[r2SCAN+rVV10] ZnO(0001) (wurtzite, hydroxylated, 5.6 bridging OH/nm²), surface Zn atom (bonded to 3 O, and to O of the adsorbate; 1.3 Å below the adsorbate-free surface's top heavy atom; one of 2 alike) beside intact adsorbed CO2, coverage 0.92 per nm² (remark: the slab has an unscreened polarization field; a bond of the surface opens): smallest bond length d(Zn–O) = 1.93 Å, longest Zn–O bond length = 1.99 Å, Zn–O bond length to the adsorbate = 2.00 Å